DFT results

We ran HSE06 (relaxed in HSE06) on oxygen vacancy in amorphous In–Si–O (In:Si = 14:1) (E<sub>F</sub> − E<sub>CBM</sub> = 0, Δμ = 0 with respect to ½O<sub>2</sub>) (remark: a learned potential made the glass; not checked against measurements; some of its traps are shallow in r2SCAN, and may ionise in a larger cell) and found that its standard deviation of the formation energy over sites, charge state 0 is 0.66 eV.
We ran hybrid DFT (HSE06) on an O vacancy in amorphous In-Zn oxide (In:Zn = 2:1) (Fermi level at the conduction band minimum, against ½O2) (remark: a learned potential made the glass; not checked against measurements) and found that its standard deviation of the formation energy over sites, charge state +2 is 0.43 eV.
When H_O in a-SnZnO (Sn:Zn = 1:1) (E<sub>F</sub> = E<sub>CBM</sub>, μ referenced to ½O<sub>2</sub> and ½H<sub>2</sub>) is calculated with DFT (r2SCAN) (remark: a learned potential made the glass; not checked against measurements), the standard deviation of the formation energy over sites, charge state +1 is 0.51 eV.
When O_i defect in amorphous In-Ga-Zn oxide, cation ratio In:Ga:Zn = 2:1:1 (E<sub>F</sub> − E<sub>CBM</sub> = 0, Δμ = 0 with respect to ½O<sub>2</sub>) is calculated with DD-PBE0 (remark: a learned potential made the glass; not checked against measurements, and a related check on crystals missed), the standard deviation of the formation energy over sites, charge state -2 is 0.34 eV.
When an O vacancy holding one H in amorphous Al-Sn-Zn oxide (Al:Sn:Zn = 1:2:4) (Fermi level at the conduction band minimum, against ½O2 and ½H2) is calculated with HISS (remark: a learned potential made the glass; not checked against measurements), the standard deviation of the formation energy over sites, charge state +1 is 0.20 eV.
We ran HSE06 (relaxed in HSE06) on H_i defect in amorphous In-Sn-Zn oxide, cation ratio In:Sn:Zn = 1:1:1 (E<sub>F</sub> − E<sub>CBM</sub> = 0, Δμ = 0 with respect to ½H<sub>2</sub>) (remark: a learned potential made the glass; not checked against measurements; some of its traps are shallow in r2SCAN, and may ionise in a larger cell) and found that its standard deviation of the formation energy over sites, charge state -1 is 0.48 eV.